BN2Zr4 (C2/m, #12); DFT (r2SCAN); E_form -1.34 eV per atom
O11Sr4V4 (Cmmm, #65); DFT (r2SCAN); E_form -2.95 eV per atom
Cr4Si5Zr2 (Ibam, #72); r²SCAN, with independent particles; film extinction coefficient at 365 nm 2.38; thin-film refractive index (n) at λ = 365 nm 2.95
CuSn2Te3 (R3m, #160), without spin polarization; r²SCAN+rVV10; ρ 6.49 g/cc; cohesive energy per atom 3.29 eV per atom; DOS at the Fermi level 0.454 per eV per atom
monoclinic Cu2SiS3 (Cc); r²SCAN+rVV10; K0 93 GPa
La2O4Sr (Fd-3m, #227); DFT (r2SCAN); K0 95 GPa
CuO6Y3 (P-1, #2); r²SCAN+U; modulus of rigidity (G) 68 GPa; E-modulus 178 GPa
HgIn4P4S (R3m, #160); hybrid DFT (HSE06); net magnetization 0.00 μB per atom